First-principles data

- amorphous In-Ga-Zn oxide (In:Ga:Zn = 1:3:6), O atom (bonded to 4 Zn; 2.64 Å from the defect) at interstitial H (charge -1; as H on metal; nearest metals Zn at 1.7 Å, Ga at 1.7 Å, Zn at 2.5 Å, Zn at 2.9 Å and Zn at 3.1 Å): HSE06 on r²SCAN geometries (remark: such values missed their lab check; a learned potential made the glass; usually not the lowest form at this charge) ¹⁷O NMR quadrupolar coupling parameter C_Q 1.32 MHz
- a-In-Ga-O (cation ratio In:Ga = 2:1), O atom (bonded to 1 In and 2 Ga at 1.89 to 2.14 Å), melt-quench model no. 5, without defects: r2SCAN (remark: such values missed their lab check; a learned potential made the glass) ¹⁷O NMR quadrupolar coupling parameter C_Q 4.73 MHz, EFG tensor asymmetry 0.60